## ZrCoSi(100) surface (P4/nmm), film thickness 9.3 Å
r²SCAN results
⟨dNN⟩: 2.401 angstrom
film thickness measured between the outermost atomic centers: 7.694 angstrom
minimum distance between any two atoms: 2.232 angstrom